Calculated properties

[binary-encounter-Bethe (BEB) theory on G0W0 levels//ωB97X-D3(BJ)] gaseous ZrCl4(PMe3), name: tetrachloro(trimethylphosphine)zirconium (remark: not checked against measurements): electron-impact total ionization cross section (TICS) at 70 eV = 31.3 Å², electron-impact total ionization cross section (TICS) at 100 eV = 29.9 Å², electron-impact total ionization cross section (TICS) at 200 eV = 23.1 Å², electron-impact total ionization cross section (TICS) at 500 eV = 13.2 Å², electron-impact total ionization cross section (TICS) at 1000 eV = 7.91 Å²
[binary-encounter-Bethe (BEB) theory on Hartree-Fock orbitals with an ωB97M-V threshold] gaseous MgCp(SiMe3), name: (cyclopentadienyl)(trimethylsilyl)magnesium (remark: not checked against measurements): electron-impact total ionization cross section (TICS) at 70 eV = 26.1 Å², electron-impact total ionization cross section (TICS) at 100 eV = 24.9 Å², electron-impact total ionization cross section (TICS) at 200 eV = 19.1 Å², electron-impact total ionization cross section (TICS) at 500 eV = 11.0 Å², electron-impact total ionization cross section (TICS) at 1000 eV = 6.58 Å²
[binary-encounter-Bethe (BEB) theory on G0W0 levels//ωB97X-D3(BJ)] gaseous IrBr(CO)3, name: bromotricarbonyliridium (remark: not checked against measurements): electron-impact total ionization cross section (TICS) at 70 eV = 19.3 Å², electron-impact total ionization cross section (TICS) at 100 eV = 19.1 Å², electron-impact total ionization cross section (TICS) at 200 eV = 15.5 Å², electron-impact total ionization cross section (TICS) at 500 eV = 9.34 Å², electron-impact total ionization cross section (TICS) at 1000 eV = 5.72 Å²
[binary-encounter-Bethe (BEB) theory on G0W0 levels//ωB97X-D3(BJ)] gaseous SiMe(NC4H8), name: methyl(pyrrolidino)silicon (remark: not checked against measurements): electron-impact total ionization cross section (TICS) at 70 eV = 20.4 Å², electron-impact total ionization cross section (TICS) at 100 eV = 19.6 Å², electron-impact total ionization cross section (TICS) at 200 eV = 15.2 Å², electron-impact total ionization cross section (TICS) at 500 eV = 8.74 Å², electron-impact total ionization cross section (TICS) at 1000 eV = 5.26 Å²
[binary-encounter-Bethe (BEB) theory on G0W0 levels//ωB97X-D3(BJ)] gaseous BMe(NH2)2, name: diamino(methyl)borane (remark: not checked against measurements): electron-impact total ionization cross section (TICS) at 70 eV = 10.8 Å², electron-impact total ionization cross section (TICS) at 100 eV = 10.5 Å², electron-impact total ionization cross section (TICS) at 200 eV = 8.37 Å², electron-impact total ionization cross section (TICS) at 500 eV = 4.92 Å², electron-impact total ionization cross section (TICS) at 1000 eV = 2.98 Å²
[binary-encounter-Bethe (BEB) theory on G0W0 levels//ωB97X-D3(BJ)] gaseous Zr(OMe)4(SMe2), name: (dimethyl sulfide)tetramethoxozirconium (remark: not checked against measurements): electron-impact total ionization cross section (TICS) at 70 eV = 35.5 Å², electron-impact total ionization cross section (TICS) at 100 eV = 34.8 Å², electron-impact total ionization cross section (TICS) at 200 eV = 28.0 Å², electron-impact total ionization cross section (TICS) at 500 eV = 16.6 Å², electron-impact total ionization cross section (TICS) at 1000 eV = 10.1 Å²
[binary-encounter-Bethe (BEB) theory on G0W0 levels//ωB97X-D3(BJ)] gaseous TaO(OH)2, name: dihydroxooxotantalum (remark: not checked against measurements): electron-impact total ionization cross section (TICS) at 70 eV = 10.4 Å², electron-impact total ionization cross section (TICS) at 100 eV = 10.4 Å², electron-impact total ionization cross section (TICS) at 200 eV = 8.74 Å², electron-impact total ionization cross section (TICS) at 500 eV = 5.38 Å², electron-impact total ionization cross section (TICS) at 1000 eV = 3.33 Å²
[binary-encounter-Bethe (BEB) theory on G0W0 levels//ωB97X-D3(BJ)] gaseous AlH2(NHtBu), name: (tert-butylamido)dihydridoaluminium (remark: not checked against measurements): electron-impact total ionization cross section (TICS) at 70 eV = 18.1 Å², electron-impact total ionization cross section (TICS) at 100 eV = 17.4 Å², electron-impact total ionization cross section (TICS) at 200 eV = 13.5 Å², electron-impact total ionization cross section (TICS) at 500 eV = 7.78 Å², electron-impact total ionization cross section (TICS) at 1000 eV = 4.68 Å²
[binary-encounter-Bethe (BEB) theory on G0W0 levels//ωB97X-D3(BJ)] gaseous HfCl3(NEtMe), name: trichloro(ethylmethylamido)hafnium (remark: not checked against measurements): electron-impact total ionization cross section (TICS) at 70 eV = 25.2 Å², electron-impact total ionization cross section (TICS) at 100 eV = 24.4 Å², electron-impact total ionization cross section (TICS) at 200 eV = 19.0 Å², electron-impact total ionization cross section (TICS) at 500 eV = 11.0 Å², electron-impact total ionization cross section (TICS) at 1000 eV = 6.65 Å²
[binary-encounter-Bethe (BEB) theory on G0W0 levels//ωB97X-D3(BJ)] gaseous SbCl2(NEt2), name: dichloro(diethylamido)antimony (remark: not checked against measurements): electron-impact total ionization cross section (TICS) at 70 eV = 25.5 Å², electron-impact total ionization cross section (TICS) at 100 eV = 24.4 Å², electron-impact total ionization cross section (TICS) at 200 eV = 18.9 Å², electron-impact total ionization cross section (TICS) at 500 eV = 10.8 Å², electron-impact total ionization cross section (TICS) at 1000 eV = 6.49 Å²
[binary-encounter-Bethe (BEB) theory on G0W0 levels//ωB97X-D3(BJ)] gaseous HfCpF3, name: (cyclopentadienyl)trifluorohafnium (remark: not checked against measurements): electron-impact total ionization cross section (TICS) at 70 eV = 17.6 Å², electron-impact total ionization cross section (TICS) at 100 eV = 17.9 Å², electron-impact total ionization cross section (TICS) at 200 eV = 15.1 Å², electron-impact total ionization cross section (TICS) at 500 eV = 9.35 Å², electron-impact total ionization cross section (TICS) at 1000 eV = 5.80 Å²
[binary-encounter-Bethe (BEB) theory on G0W0 levels//ωB97X-D3(BJ)] gaseous Ga(OAc), name: (acetato)gallium (remark: not checked against measurements): electron-impact total ionization cross section (TICS) at 70 eV = 11.0 Å², electron-impact total ionization cross section (TICS) at 100 eV = 11.1 Å², electron-impact total ionization cross section (TICS) at 200 eV = 9.33 Å², electron-impact total ionization cross section (TICS) at 500 eV = 5.88 Å², electron-impact total ionization cross section (TICS) at 1000 eV = 3.71 Å²
[binary-encounter-Bethe (BEB) theory on G0W0 levels//ωB97X-D3(BJ)] gaseous Sn(SH)2, name: bis(sulfanyl)tin (remark: not checked against measurements): electron-impact total ionization cross section (TICS) at 70 eV = 13.2 Å², electron-impact total ionization cross section (TICS) at 100 eV = 12.1 Å², electron-impact total ionization cross section (TICS) at 200 eV = 8.73 Å², electron-impact total ionization cross section (TICS) at 500 eV = 4.77 Å², electron-impact total ionization cross section (TICS) at 1000 eV = 2.80 Å²
[binary-encounter-Bethe (BEB) theory on G0W0 levels//ωB97X-D3(BJ)] gaseous Cu(NH2)(acac), name: (acetylacetonato)(amido)copper (remark: not checked against measurements): electron-impact total ionization cross section (TICS) at 70 eV = 21.2 Å², electron-impact total ionization cross section (TICS) at 100 eV = 21.5 Å², electron-impact total ionization cross section (TICS) at 200 eV = 18.4 Å², electron-impact total ionization cross section (TICS) at 500 eV = 11.7 Å², electron-impact total ionization cross section (TICS) at 1000 eV = 7.34 Å²
[binary-encounter-Bethe (BEB) theory on G0W0 levels//ωB97X-D3(BJ)] gaseous nHexNH2, name: hexylamine (remark: not checked against measurements): electron-impact total ionization cross section (TICS) at 70 eV = 20.4 Å², electron-impact total ionization cross section (TICS) at 100 eV = 19.8 Å², electron-impact total ionization cross section (TICS) at 200 eV = 15.6 Å², electron-impact total ionization cross section (TICS) at 500 eV = 9.09 Å², electron-impact total ionization cross section (TICS) at 1000 eV = 5.49 Å²
[binary-encounter-Bethe (BEB) theory on G0W0 levels//ωB97X-D3(BJ)] gaseous GaCl(NMe3), name: chloro(trimethylamine)gallium (remark: not checked against measurements): electron-impact total ionization cross section (TICS) at 70 eV = 18.7 Å², electron-impact total ionization cross section (TICS) at 100 eV = 18.0 Å², electron-impact total ionization cross section (TICS) at 200 eV = 14.3 Å², electron-impact total ionization cross section (TICS) at 500 eV = 8.54 Å², electron-impact total ionization cross section (TICS) at 1000 eV = 5.26 Å²
[binary-encounter-Bethe (BEB) theory on G0W0 levels//ωB97X-D3(BJ)] gaseous MgHEt, name: ethylhydridomagnesium (remark: not checked against measurements): electron-impact total ionization cross section (TICS) at 70 eV = 10.1 Å², electron-impact total ionization cross section (TICS) at 100 eV = 9.42 Å², electron-impact total ionization cross section (TICS) at 200 eV = 7.05 Å², electron-impact total ionization cross section (TICS) at 500 eV = 3.95 Å², electron-impact total ionization cross section (TICS) at 1000 eV = 2.35 Å²
[binary-encounter-Bethe (BEB) theory on G0W0 levels//ωB97X-D3(BJ)] gaseous TaOI2, name: diiodooxotantalum (remark: not checked against measurements): electron-impact total ionization cross section (TICS) at 70 eV = 16.5 Å², electron-impact total ionization cross section (TICS) at 100 eV = 15.5 Å², electron-impact total ionization cross section (TICS) at 200 eV = 11.7 Å², electron-impact total ionization cross section (TICS) at 500 eV = 6.66 Å², electron-impact total ionization cross section (TICS) at 1000 eV = 3.99 Å²
[binary-encounter-Bethe (BEB) theory on G0W0 levels//ωB97X-D3(BJ)] gaseous SiHFCl, name: chlorofluorosilyl radical (remark: not checked against measurements): electron-impact total ionization cross section (TICS) at 70 eV = 7.59 Å², electron-impact total ionization cross section (TICS) at 100 eV = 7.44 Å², electron-impact total ionization cross section (TICS) at 200 eV = 5.97 Å², electron-impact total ionization cross section (TICS) at 500 eV = 3.54 Å², electron-impact total ionization cross section (TICS) at 1000 eV = 2.15 Å²
[binary-encounter-Bethe (BEB) theory on Hartree-Fock orbitals with an ωB97M-V threshold] gaseous VCl3(NHtBu), name: (tert-butylamido)trichlorovanadium (remark: not checked against measurements; its ionization threshold is unsure): electron-impact total ionization cross section (TICS) at 70 eV = 23.4 Å², electron-impact total ionization cross section (TICS) at 100 eV = 22.9 Å², electron-impact total ionization cross section (TICS) at 200 eV = 18.4 Å², electron-impact total ionization cross section (TICS) at 500 eV = 10.9 Å², electron-impact total ionization cross section (TICS) at 1000 eV = 6.61 Å²
[binary-encounter-Bethe (BEB) theory on G0W0 levels//ωB97X-D3(BJ)] gaseous PdMe2, name: dimethylpalladium (remark: not checked against measurements): electron-impact total ionization cross section (TICS) at 70 eV = 14.2 Å², electron-impact total ionization cross section (TICS) at 100 eV = 13.9 Å², electron-impact total ionization cross section (TICS) at 200 eV = 11.1 Å², electron-impact total ionization cross section (TICS) at 500 eV = 6.64 Å², electron-impact total ionization cross section (TICS) at 1000 eV = 4.05 Å²
[binary-encounter-Bethe (BEB) theory on G0W0 levels//ωB97X-D3(BJ)] gaseous AlMe3(OH2), name: aquatrimethylaluminium (remark: not checked against measurements): electron-impact total ionization cross section (TICS) at 70 eV = 16.1 Å², electron-impact total ionization cross section (TICS) at 100 eV = 15.4 Å², electron-impact total ionization cross section (TICS) at 200 eV = 12.0 Å², electron-impact total ionization cross section (TICS) at 500 eV = 6.89 Å², electron-impact total ionization cross section (TICS) at 1000 eV = 4.15 Å²
[binary-encounter-Bethe (BEB) theory on G0W0 levels//ωB97X-D3(BJ)] gaseous GaMe2(NEt2), name: (diethylamido)dimethylgallium (remark: not checked against measurements): electron-impact total ionization cross section (TICS) at 70 eV = 24.3 Å², electron-impact total ionization cross section (TICS) at 100 eV = 23.6 Å², electron-impact total ionization cross section (TICS) at 200 eV = 18.8 Å², electron-impact total ionization cross section (TICS) at 500 eV = 11.2 Å², electron-impact total ionization cross section (TICS) at 1000 eV = 6.90 Å²
[binary-encounter-Bethe (BEB) theory on G0W0 levels//ωB97X-D3(BJ)] gaseous PH2Me, name: methylphosphine (remark: not checked against measurements): electron-impact total ionization cross section (TICS) at 70 eV = 7.86 Å², electron-impact total ionization cross section (TICS) at 100 eV = 7.39 Å², electron-impact total ionization cross section (TICS) at 200 eV = 5.58 Å², electron-impact total ionization cross section (TICS) at 500 eV = 3.14 Å², electron-impact total ionization cross section (TICS) at 1000 eV = 1.87 Å²